Calculations on Lu3TlC (space group #221) with optB88-vdW yield a ΔH_f of -0.56 eV atom⁻¹.
Calculations on Y2CuGe6 (space group Amm2) (-1% uniaxial strain along [010]) with GGA-PBEsol yield an electronic density of states near the Fermi level (within about 0.2 eV) of 0.218 states/eV per atom, a total energy per atom referenced to zero strain of 0.857 meV per atom and a uniaxial stress (tension positive) of -1.394 GPa.
Calculations on Ta5WMo6 (space group #71) with SevenNet-l3i5 (machine-learned potential) yield a ΔH_f of -0.21 eV atom⁻¹.
With GGA-PBEsol, we obtain for Fe8GaN4 (space group I4/m) an a-axis lattice constant of 9.238 Å, a c-axis length of 2.822 Å, a density of 7.896 g/cc and a mean nearest-neighbour (NN) spacing of 1.899 Å.
With SevenNet-l3i5 (machine-learned potential), we obtain for WCrPt2 (space group Cmmm) (remark: not the ground state) a bulk modulus of 284 GPa.
Calculations on In6AlAsP2Sb4 (space group #8) with PET-MAD-S 1.6 (machine-learned potential) yield a volume of 30.1 Å3/atom.
Calculations on RhCu3 (space group #139) with SevenNet-0 (machine-learned potential) yield a volume of 12.6 Å3/atom.
With PET-OMat-S (machine-learned potential), we obtain for Nb7Mo (space group #139) a ΔH_f of -0.02 eV atom⁻¹.
With AM05, we obtain for K4Cd4As2BiSb (space group I4mm) (-1.2% biaxial strain in the (110) plane) a volume of 29.4 Å3/atom.
With WC, we obtain for an ultrathin sheet of indium tribromide (InBr3) a valence band maximum below the vacuum level of 7.33 eV.
With r2SCAN meta-GGA, we obtain for Zr2SiC (space group #194) (+1% equibiaxial strain in (0001)) a volume of 16.4 Å3/atom.
Calculations on C8H4N2S2 (space group P21/c) (at 6 GPa) with r2SCAN+rVV10 yield a CBM effective mass of 3.36 mₑ.